First-principles data

Formula; Space group; Case; Method; Near-Fermi-level density of states (DOS, window half-width ≈ 0.4 eV) [states/eV per atom]
trigonal ordered Ge₀.₅SiSn₀.₅C; P3m1; indium dopant on a silicon site (site 2 of 4), 1/12 substitution; DFT (PBE); 0.160